{"compound": "ZrGe2S2Se4", "space_group": "C2, monoclinic", "system": "at the lattice parameters of ZrHf2S2Se4", "method": "rVV10", "remark": "without LO-TO splitting", "highest phonon wavenumber at q = 0 (without LO–TO splitting) [1/cm]": 319}
{"compound": "Zr3S2Se4", "space_group": "P-3m1, trigonal", "system": "(0001) biaxial strain, ε = -2%", "method": "rVV10", "remark": "without LO-TO splitting", "highest phonon wavenumber at q = 0 (without LO–TO splitting) [1/cm]": 321}
{"compound": "ZrY2O3", "space_group": "I4/mmm, tetragonal", "method": "HSE06", "computed band gap [eV]": 0.0}
{"compound": "LaBaSi2Ge2", "space_group": "P-3m1, trigonal", "system": "at the lattice parameters of BaLaAl2Ge2", "method": "r²SCAN", "electronic density of states near the Fermi level (within about 0.2 eV) [states/eV per atom]": 0.503, "orientationally averaged unscreened plasma frequency [eV]": 4.363, "Drude plasma frequency for light polarized in the basal plane [eV]": 4.990, "Drude plasma energy ħω_p along the c axis [eV]": 2.704, "direction-averaged ρλ [10⁻¹⁶ Ω m²]": 16.75, "in-plane ρλ product [10⁻¹⁶ Ω m²]": 13.59}
{"compound": "B2Cl3I3", "space_group": "Pm", "system": "at 3 GPa", "method": "LDA", "computed lowest direct bandgap [eV]": 2.405}
{"compound": "Zn2BeTe3", "space_group": "Imm2, orthorhombic", "method": "PBEsol", "lowest zone-center optical phonon frequency (negative if imaginary) [1/cm]": 55.87, "direction-averaged lattice contribution to the thermal conductivity at 300 K [W/(m K)]": 17.87, "average lattice thermal conductivity of the isotopically pure crystal at 300 K [W/(m K)]": 18.71}
{"compound": "In3MgBa", "space_group": "I-4m2, tetragonal", "method": "r2SCAN+rVV10", "formation energy from the elements [eV atom⁻¹]": -0.5}
{"compound": "Ag2MgSiTe4", "space_group": "I-42m, tetragonal", "method": "PBEsol", "elastic stiffness constant C13 [GPa]": 40.14, "elastic stiffness constant C33 [GPa]": 55.86, "elastic stiffness constant C44 [GPa]": 19.28, "Voigt-Reuss-Hill Poisson ratio ν_VRH": 0.364, "polycrystalline longitudinal sound velocity [km s⁻¹]": 3.495, "transverse elastic wave velocity in the polycrystal [km s⁻¹]": 1.617}